First-principles data

| formula | symmetry | case | method | theoretical VBM–CBM gap [eV] |
|---|---|---|---|---|
| Ti2ZrHfO8 | P-4m2, No. 115 | biaxially strained by -2.4% in the (110) plane, cell otherwise fixed | HSEsol | 3.70 |
| Ag5LaBa2Te6 | C2/m, No. 12 | - | HSE06@PBE | 1.54 |